Simulation summary

Crystal & Symmetry & System & Theory & Remark & Electron affinity [eV] \\
\hline
Cd2Zn2Se3Te & R3m & (11-20) surface, 6.3 Å film & r2SCAN meta-GGA & - & 3.80 \\
CdAl4As4Se & R3m & (11-20) surface, 6.1 Å film & r2SCAN meta-GGA & - & 4.73 \\
RbBiF$_{6}$(11$\bar{2}$0) surface & R$\bar{3}$ & thickness t = 15.7 Å & DFT-LDA & - & 6.81 \\
Ge$_{2}$SeTe & Pmc2$_{1}$ & 2D sheet, 2-layer stack & rev-vdW-DF2 & doubtful: the cells may differ in a second way, such as a distortion that only some of them made, so their differences needn't come from the stated change & 3.89 \\
HfPt$_{2}$S$_{3}$Se$_{3}$ & Cm & 2D sheet, 3-layer stack & r²SCAN+rVV10 & doubtful & 5.28 \\
In$_{2}$TeS(110) surface & Pmn2$_{1}$ & thickness t = 15.6 Å & AM05 & - & 4.16 \\
LaBrI$_{2}$ & - & S$_\text{Br}$ in a sheet, substitution level 1/8 & PBEsol+D3(BJ) & - & 5.88 \\
Si2GeSn & Fmm2 & (010) surface, 9.7 Å film, hydrogen-capped & GGA-PBEsol & - & 3.83 \\
FeTa$_{2}$O$_{6}$(010) surface & C2/m & thickness t = 5.6 Å & r²SCAN+rVV10 & - & 2.76 \\
MgVI$_{4}$ & - & v$_\text{I}$[0] (next to 1 Mg and 2 V) in a sheet, 36 atoms/cell & GGA-PBEsol & - & 3.45 \\
2H-YCuO$_{2}$(11$\bar{2}$0) surface & P6$_{3}$/mmc & thickness t = 3.5 Å & r²SCAN+D3(BJ) & - & 2.28 \\
BiSb$_{2}$GaSe$_{6}$ & Cm & 2D sheet, 2-layer stack & HSEsol+SOC & doubtful & 5.12 \\
LiMgCl2Br & P21/m & (100) surface, 12.5 Å film & GGA-PBEsol & - & 2.50 \\
PdNiF$_{6}$(11$\bar{2}$0) surface & R$\bar{3}$ & thickness t = 4.9 Å & HISS & - & 6.72 \\
GaAl$_{3}$P$_{3}$As(11$\bar{2}$0) surface & P3m1 & thickness t = 7.8 Å & HISS & - & 3.60 \\
SnPtS2Se2 & - & neutral Se vacancy (next to 1 Pt and 2 Sn) in a sheet, 36-atom cell & HSE06 hybrid DFT & doubtful & 4.32 \\
BaY$_{2}$NiO$_{5}$(100) surface & Immm & thickness t = 5.6 Å & r2SCAN meta-GGA & not the ground state & 1.90 \\
In4PAs3 & Pmn21 & (100) surface, 6.4 Å film & GGA-PBEsol & - & 4.57 \\
YAuO$_{2}$(10$\bar{1}$0) surface & P6$_{3}$/mmc & thickness t = 6.1 Å & DFT-LDA & - & 2.90 \\
Ga$_{2}$TeSe & P3m1 & 2D sheet, number of layers: 1 & PBE0@PBE & doubtful & 3.14 \\
RbTmO2 & R-3m & (11-20) surface, 3.4 Å film & mBEEF & - & 2.64 \\
Mg$_{2}$Zn$_{3}$S$_{4}$Te(11$\bar{2}$0) surface & R3m & thickness t = 5.9 Å & HSE12+SOC & - & 2.92 \\
Sr$_{2}$SiO$_{4}$(001) surface & Fddd & thickness t = 16.1 Å & HISS & - & 1.69 \\
LiCNS(010) surface & Pnma & thickness t = 7.3 Å & r2SCAN meta-GGA & doubtful: the cells may differ in a second way, such as a distortion that only some of them made, so their differences needn't come from the stated change & 1.91 \\